DFT results

TiNbCSi (R3m), at 6 GPa | rev-vdW-DF2 | density of states within about 0.2 eV of the Fermi level 0.580 states/eV per atom | mean Fermi velocity 4.267 10⁵ m/s
Hg2PF (R3m), at 1.5 GPa | DFT-PBE | density of states within about 0.2 eV of the Fermi level 0.210 states/eV per atom
PbTiTe3, free-standing 2D crystal | DFT-PBE | density of states within about 0.2 eV of the Fermi level 0.531 states/eV per atom
orthorhombic platinum monosilicide (Pnma), -0.8% uniaxial deformation along [001] | DFT-PBE | density of states within about 0.2 eV of the Fermi level 0.238 states/eV per atom | energy relative to the unstrained cell 0.566 meV/atom | uniaxial stress, positive in tension -1.459 GPa
Mo4Co3 (R3), at 10 GPa | DFT-PBE (remark: doubtful) | density of states within about 0.2 eV of the Fermi level 1.295 states/eV per atom | spin polarisation near the Fermi level -2.61 %
MgZnPb2Sb4 (I-4), in the MgZnGe2Sb4 lattice | DFT-PBEsol (remark: doubtful) | density of states within about 0.2 eV of the Fermi level 0.082 states/eV per atom
FePd (iron palladium) (P6_3/mmc), +1.8% shear, axes [1-100] and [0001] | DFT-PBEsol | density of states within about 0.2 eV of the Fermi level 0.783 states/eV per atom | mean Fermi velocity 3.666 10⁵ m/s | spin polarisation near the Fermi level -63.55 % | largest spin moment on one atom 2.839 μB | energy relative to the unstrained cell 0.886 meV/atom | shear stress 1.198 GPa; vs experiment: unstrained FePd (CuAuI type, P4/mmm): ordered moment = 2.85 μB (for Fe)
NiCu (Cmmm) | DFT-PBE (remark: doubtful) | density of states within about 0.2 eV of the Fermi level 0.853 states/eV per atom
ZrTiSi4 (Amm2), +1.2% biaxial strain in the (001) plane | DFT (LDA) | density of states within about 0.2 eV of the Fermi level 0.248 states/eV per atom
WN (P63/mmc) | DFT-PBE | density of states within about 0.2 eV of the Fermi level 0.411 states/eV per atom | mean Fermi velocity 7.864 10⁵ m/s
ErAs (erbium monoarsenide) (Fm-3m) | DFT-r2SCAN (remark: not the ground state) | density of states within about 0.2 eV of the Fermi level 3.477 states/eV per atom | mean Fermi velocity 0.560 10⁵ m/s | spin polarisation near the Fermi level -96.12 % | largest spin moment on one atom 2.756 μB
BaAl4 (I4/mmm), +1.5% equibiaxial strain in (001) | PBE+D3 | density of states within about 0.2 eV of the Fermi level 0.289 states/eV per atom | energy relative to the unstrained cell 3.254 meV/atom | mean in-plane stress, positive in tension 1.323 GPa
Ta3Ga (Pm-3n) | DFT-PBE | density of states within about 0.2 eV of the Fermi level 1.415 states/eV per atom
NiSc (Pm-3m), -1.5% equibiaxial strain in (001) | DFT-r2SCAN (remark: doubtful: the k-mesh, or the interpolation on it, may be too coarse) | density of states within about 0.2 eV of the Fermi level 0.614 states/eV per atom
Sb (elemental antimony) (Pm-3m) | r2SCAN+D3(BJ) (remark: doubtful) | density of states within about 0.2 eV of the Fermi level 0.442 states/eV per atom
hcp Mg (P63/mmc), -1% biaxial strain in the (0001) plane | PW91 | density of states within about 0.2 eV of the Fermi level 0.415 states/eV per atom | mean Fermi velocity 9.926 10⁵ m/s | energy relative to the unstrained cell 1.329 meV/atom | mean in-plane stress, positive in tension -0.890 GPa